Fe3CoNi8 (Pmmm)
functional: PBEsol
density of states within about 0.4 eV of the Fermi level: 0.838 states/eV per atom
spin polarisation near the Fermi level: -53.96 %
largest spin moment on one atom: 2.802 μB

γ-pentaniobium trisilicide
functional: LDA
density of states within about 0.4 eV of the Fermi level: 0.681 states/eV per atom

monoclinic Pt3Ni4 (C2/m), no spin
functional: PBEsol
remark: doubtful
density of states within about 0.4 eV of the Fermi level: 1.943 states/eV per atom

monoclinic Ta3NbC2 (Pm)
functional: WC
density of states within about 0.4 eV of the Fermi level: 0.331 states/eV per atom

cubic Be4TeS7 (F-43m)
functional: PBE
remark: doubtful
density of states within about 0.4 eV of the Fermi level: 0.528 states/eV per atom

orthorhombic Fe2Ge3Si (Fmm2), +1.5% shear strain between [001] and [010]
functional: PBEsol
density of states within about 0.4 eV of the Fermi level: 0.460 states/eV per atom
largest spin moment on one atom: 1.188 μB
energy relative to the unstrained cell: 1.240 meV/atom
shear stress: 1.966 GPa

monoclinic Ti2HfO5 (Cm), +2.4% biaxial strain in the (001) plane
functional: PBE
density of states within about 0.4 eV of the Fermi level: 0.413 states/eV per atom

Au4In7Bi (Amm2)
functional: optB88-vdW
density of states within about 0.4 eV of the Fermi level: 0.356 states/eV per atom